Simulation summary

Ti<sub>2</sub>FePdSb<sub>2</sub> (space group I-42d) was studied in PBEsol, where its average volume per atom equals 17.8 Å³ per atom.
Within r2SCAN, Nb2CrMo3 (space group R-3m) is found to have an average volume per atom of 16.3 Å³ per atom.
Within EAM (force field), Mg<sub>4</sub>Pd<sub>3</sub>Cu (space group C2/m) is found to have an average volume per atom of 17.8 Å³ per atom.
NbSn<sub>2</sub>PtS<sub>8</sub> (space group P2/m) was studied in rVV10, where its average volume per atom equals 22.2 Å³ per atom.